1. interstitial C at the Σ5 (310)[001] symmetric tilt grain boundary in fluorite CoSi2, 1.12 at/nm² of solute: RPBE (remark: not checked against measurements; a lower structure may exist) segregation energy from the same sort of site in bulk CoSi2 (negative if bound) (most stable site) -1.46 eV